Calculated properties

r2SCAN+rVV10 predicts that the band of the O-H stretch of weakly hydrogen-bonded OH bonded to two Al (the higher in wavenumber of 2 such; one mode per cell) at the reacting site after the step O-H* + SiMe2(NMe2)2 → O-SiMe2(NMe2)* + HNMe2 on α-Al2O3(0001) (hydroxylated, bridging OH: 15.3 nm⁻²) (lateral cell size 1.4 nm²) (remark: such values missed their lab check in r2SCAN+rVV10; the product may have lower forms) has a harmonic wavenumber of 3893 cm-1 and a harmonic wavenumber with D in place of H of 2834 cm-1. PBE0-D3(BJ)//ωB97X-D3(BJ) predicts that the reactant complex of the gas-phase abstraction Co(acac)2 + H → Co(CH3C(O)CHC(CH2)O)(acac) + H2 (quintet; acac: acetylacetonate) (remark: not checked against measurements) has an enthalpy at 298 K relative to the separated reactants of -0.1 kJ/mol.